1. TiN (space group Fm-3m), cleavage through a sheet of Mo on Ti sites in the (100) plane, 2.79 Mo per nm² or 1 per 4 primitive cells of the plane, neutral cell, cut between atomic planes 2.12 Å apart, with Ti and N outermost on both sides: DFT (r2SCAN) rigid decohesion energy at an opening of 0.25 Å 0.497 J/m2, rigid decohesion energy at an opening of 0.37 Å 0.887 J/m2, rigid decohesion energy at an opening of 0.45 Å 1.153 J/m2, rigid decohesion energy at an opening of 0.65 Å 1.767 J/m2, rigid decohesion energy at an opening of 0.9 Å 2.356 J/m2, rigid decohesion energy at an opening of 1.4 Å 2.998 J/m2